When AuTa4C2As [P-6m2] (biaxially strained by -1.6% in the (0001) plane) is calculated with PET-MAD-S 1.6 (machine-learned potential), the energy relative to the unstrained cell is 4.895 meV/atom and the mean in-plane stress, positive in tension is -3.410 GPa.
When ordered Si0.5Ge0.5 [P-6m2] is calculated with GFN1-xTB (tight binding), the lowest optical phonon at the zone centre (negative if imaginary) is 49.58 cm⁻¹.
We ran GGA-PBEsol on InAl2Cu4BS8 [C2] (biaxially strained by +1% in the (001) plane) and found that its hole mass (harmonic mean over directions) is 0.747 m_e, its energy relative to the unstrained cell is 1.615 meV/atom and its mean in-plane stress, positive in tension is 1.578 GPa.
When a sheet of ordered Sn0.5Ge0.5O2 is calculated with r²SCAN, the mean distance to the nearest neighbour is 1.955 Å, the height between the outermost atoms is 1.967 Å, the lattice constant a is 3.036 Å, the lattice constant b is 5.263 Å and the mean distance from the O site to its 3 nearest neighbours is 2.010 Å.
We ran N12 on CuNi6Ge [P-6m2] (remark: doubtful: it includes the strain energy of another functional's geometry) and found that its formation energy is -0.20 eV per atom.
When V2MoO8 [Cmm2] (+1.5% uniaxial strain along [100]) is calculated with GW (G0W0@r2SCAN), the calculated band gap is 1.96 eV.
When ordered W1.5Mo0.5Si [Fmm2] (-2% uniaxial strain parallel to [100]) is calculated with GGA-PBEsol, the calculated band gap is 0.00 eV.
When CuClI [P-1] (+1.5% strain along [100], no Poisson relaxation) is calculated with OFR2, the density of states within about 0.2 eV of the Fermi level is 0.590 states/eV per atom.